Calculated properties

| crystal | space group | theory | result |
|---|---|---|---|
| ordered Al0.25Ga0.75Te0.5Se0.25S0.25 | No. 156 | PET-OMAD-S+D3(BJ) (machine-learned potential) | shear modulus (Hill average) 20.02 GPa; Young's modulus (Hill average) 50.66 GPa; elastic constant C11 83.95 GPa; elastic constant C12 24.95 GPa; elastic constant C13 15.11 GPa; elastic constant C33 55.15 GPa |
| CdHg5S6 | No. 157 | PET-OMat-S+D3(BJ) (machine-learned potential) | shear modulus (Hill average) 15.30 GPa; Young's modulus (Hill average) 42.07 GPa; highest zone-centre vibration of the computed cell 284.8 cm⁻¹; energy of mixing from CdS and HgS in the P63mc structure 1.503 meV/atom; Poisson's ratio (Hill average) 0.375; longitudinal speed of sound in a polycrystal 3.304 km/s |
| ordered In0.8Ga0.2P0.2As0.8 | No. 44 | SevenNet-0 (machine-learned potential) | shear modulus (Hill average) 20.30 GPa; Young's modulus (Hill average) 53.22 GPa; Poisson's ratio (Hill average) 0.310; Vickers hardness (empirical estimate) 3.066 GPa; longitudinal speed of sound in a polycrystal 3.782 km/s; transverse speed of sound in a polycrystal 1.983 km/s |
| ScCu3In2O6 | No. 12 | MACE-MPA-0 (machine-learned potential) | shear modulus (Hill average) 33.70 GPa; Young's modulus (Hill average) 92.43 GPa |
| ordered In0.5Al1.5BN3 | No. 1 | PET-OMat-S (machine-learned potential) | shear modulus (Hill average) 97.42 GPa; Young's modulus (Hill average) 245.4 GPa; highest zone-centre vibration of the computed cell 1254 cm⁻¹; Poisson's ratio (Hill average) 0.259; longitudinal speed of sound in a polycrystal 8.578 km/s; transverse speed of sound in a polycrystal 4.889 km/s |
| Mg2Ag5 | No. 12 | MACE-MPA-0 (machine-learned potential) | shear modulus (Hill average) 24.52 GPa; Young's modulus (Hill average) 65.82 GPa; Poisson's ratio (Hill average) 0.342; longitudinal speed of sound in a polycrystal 3.651 km/s; transverse speed of sound in a polycrystal 1.788 km/s; elastic Debye temperature 227.3 K |
| Mn2ZnAl | No. 123 | MACE-MPA-0 (machine-learned potential) | shear modulus (Hill average) 73.24 GPa; Young's modulus (Hill average) 185.6 GPa; elastic constant C11 225.0 GPa; elastic constant C12 57.25 GPa; elastic constant C13 113.5 GPa; elastic constant C33 174.7 GPa |
| In5GaPSb4As | No. 8 | SevenNet-l3i5 (machine-learned potential) | shear modulus (Hill average) 16.84 GPa; Young's modulus (Hill average) 44.55 GPa; highest zone-centre vibration of the computed cell 306.2 cm⁻¹; energy of mixing from In5GaPSb5 and In5GaPAs5 in the Cm structure 0.004 meV/atom |
| Pd3PtGeSi3 | No. 6 | PET-OMat-S (machine-learned potential) | shear modulus (Hill average) 55.43 GPa; Young's modulus (Hill average) 147.2 GPa; highest zone-centre vibration of the computed cell 369.0 cm⁻¹; energy of mixing from Pt4GeSi3 and Pd4GeSi3 in the Pm structure -6.703 meV/atom |
| Ca3SiO | No. 221 | MACE-MPA-0 (machine-learned potential) | shear modulus (Hill average) 40.37 GPa; Young's modulus (Hill average) 97.75 GPa; elastic constant C11 104.8 GPa; elastic constant C12 32.04 GPa; elastic constant C44 43.28 GPa; Poisson's ratio (Hill average) 0.211 |
| Pt3Pd2 | No. 166 | MACE-MPA-0 (machine-learned potential) | shear modulus (Hill average) 58.25 GPa; Young's modulus (Hill average) 160.2 GPa; elastic constant C11 324.0 GPa; elastic constant C12 175.8 GPa; elastic constant C13 153.3 GPa; elastic constant C33 308.4 GPa |
| ordered Bi2SeS1.5Te0.5 | No. 8 | PET-OMat-S+D3(BJ) (machine-learned potential) | shear modulus (Hill average) 15.93 GPa; Young's modulus (Hill average) 40.07 GPa; highest zone-centre vibration of the computed cell 232.4 cm⁻¹; energy of mixing from Bi4Se5Te and Bi4S5Te in the C2/m structure -1.037 meV/atom |
| BaMg2N2 | No. 10 | PET-OMAD-S (machine-learned potential) | shear modulus (Hill average) 41.71 GPa; Young's modulus (Hill average) 102.8 GPa; Poisson's ratio (Hill average) 0.232; longitudinal speed of sound in a polycrystal 5.504 km/s; transverse speed of sound in a polycrystal 3.250 km/s; elastic Debye temperature 409.1 K |
| ordered ScNbAl0.5Ga1.5Sb2 | No. 8 | MACE-MPA-0 (machine-learned potential) | shear modulus (Hill average) 33.92 GPa; Young's modulus (Hill average) 90.04 GPa; highest zone-centre vibration of the computed cell 297.4 cm⁻¹; energy of mixing from ScNbGa2Sb2 and ScNbAl2Sb2 in the Amm2 structure 11.41 meV/atom |
| TiWO5 | Pmn21 | MACE-MPA-0 (machine-learned potential) | shear modulus (Hill average) 59.47 GPa; Young's modulus (Hill average) 157.2 GPa |
| ordered Ge0.9Si0.1 | No. 160 | GFN1-xTB (tight binding) | shear modulus (Hill average) 34.55 GPa; Young's modulus (Hill average) 88.87 GPa; elastic constant C11 119.6 GPa; elastic constant C12 46.64 GPa; elastic constant C13 41.73 GPa |
| W2MoSi6 | No. 21 | PET-OMAD-S+D3(BJ) (machine-learned potential) | shear modulus (Hill average) 149.4 GPa; Young's modulus (Hill average) 367.7 GPa; Poisson's ratio (Hill average) 0.231; longitudinal speed of sound in a polycrystal 6.863 km/s; transverse speed of sound in a polycrystal 4.061 km/s; elastic Debye temperature 571.4 K |
| Cd5HgS3Te3 | Pm | Stillinger-Weber (force field) | shear modulus (Hill average) 24.85 GPa; Young's modulus (Hill average) 64.04 GPa; Poisson's ratio (Hill average) 0.289; longitudinal speed of sound in a polycrystal 3.763 km/s; transverse speed of sound in a polycrystal 2.051 km/s; elastic Debye temperature 221.5 K |
| Bi4Sb2Te9 | No. 12 | PET-OMAD-S+D3(BJ) (machine-learned potential) | shear modulus (Hill average) 19.79 GPa; Young's modulus (Hill average) 51.54 GPa |
| 3C-germanium carbide | - | PBEsol | shear modulus (Hill average) 152.7 GPa; Young's modulus (Hill average) 359.6 GPa; Poisson's ratio (Hill average) 0.178; longitudinal speed of sound in a polycrystal 8.115 km/s; transverse speed of sound in a polycrystal 5.080 km/s; elastic Debye temperature 730.1 K |
| L12 CuPd3 | - | PET-OMat-S (machine-learned potential) | shear modulus (Hill average) 47.83 GPa; Young's modulus (Hill average) 130.8 GPa; highest zone-centre vibration of the computed cell 220.3 cm⁻¹; energy of mixing from Pd and Cu in the Fm-3m structure -77.48 meV/atom; Poisson's ratio (Hill average) 0.367; longitudinal speed of sound in a polycrystal 4.557 km/s |
| B1 sodium hydride | - | PBE | shear modulus (Hill average) 19.61 GPa; Young's modulus (Hill average) 46.09 GPa; elastic constant C11 44.76 GPa; elastic constant C12 13.07 GPa; elastic constant C44 22.62 GPa; Poisson's ratio (Hill average) 0.175 |
| NaLiPtH4 | No. 119 | PBE | shear modulus (Hill average) 10.89 GPa; Young's modulus (Hill average) 28.81 GPa; highest zone-centre vibration of the computed cell 2060 cm⁻¹; energy of mixing from Na2PtH4 and Li2PtH4 in the I4/mmm structure 24.98 meV/atom; Poisson's ratio (Hill average) 0.322; longitudinal speed of sound in a polycrystal 2.978 km/s |
| BaSrTiSnO6 | No. 216 | rigid-ion Morse (force field) | shear modulus (Hill average) 90.58 GPa; Young's modulus (Hill average) 228.6 GPa; highest zone-centre vibration of the computed cell 832.6 cm⁻¹ |